Computed values

## HCl adsorbed on OH-terminated Si(111), with one OH on each top Si atom, 0.87 intact molecules per nm²
RPBE-D3//r2SCAN+rVV10 results
remark: not checked against measurements; partly dissociated, with a bond stretched by over 18%; an idealized termination
adsorption energy (negative if bound): -0.41 eV

## Mn(MeCp)(CO)3 adsorbed on hydroxylated α-Al2O3(0001), with 15.3 bridging OH per nm², 0.73 intact molecules per nm²
HSE06-D3//r2SCAN+rVV10 results
remark: not checked against measurements
adsorption energy (negative if bound): -0.92 eV

## butanal adsorbed on dried amorphous SiO2, with strained, exposed Si and 1.4 free OH per nm², coverage 0.69 per nm², intact
RPBE-D3//r2SCAN+rVV10 results
remark: the same calculation in r2SCAN+rVV10 missed its lab check; one small patch, and a learned potential made the glass; the surface is metastable, as it has a lower form; at best metastable, as a reacted form is lower in r2SCAN+rVV10
adsorption energy (negative if bound): -1.02 eV

## fluorinated m-HfO2(-111) (18.3 F/nm²) with adsorbed Mo(CO)6, 0.76 intact molecules per nm²
r2SCAN+rVV10 results
remark: not checked against measurements; the surface is metastable, as it has a lower form; a bond of the surface opens
adsorption energy (negative if bound): -0.70 eV

## Co(CO)3(NO) on a β-Si3N4(0001) substrate with NH2 and NH areal densities of 6.0 and 6.0 nm⁻², respectively, 0.67 intact molecules per nm²
r2SCAN+rVV10 results
remark: not checked against measurements
adsorption energy (negative if bound): -0.43 eV

## cyclo[CH2CH2CH2CH2CHCH] adsorbed on Si-terminated C49-TiSi2(021) (axes a < c < b)
optB88-vdW//rev-vdW-DF2 results
remark: the same calculation in rev-vdW-DF2 missed its lab check
adsorption energy (negative if bound): -1.18 eV
formation energy (against CH4(g) and H2(g)): 4.04 eV

## Ru(acac)2(CO)2 adsorbed on Ru(0001) precovered with 7.5 H per nm², 1.59 nm² cell, acac: acetylacetonate
optB88-vdW//rev-vdW-DF2 results
remark: the same calculation in rev-vdW-DF2 missed its lab check on clean surfaces
adsorption energy (negative if bound): -2.56 eV
change in adsorption energy from the clean surface (positive if weaker): 0.20 eV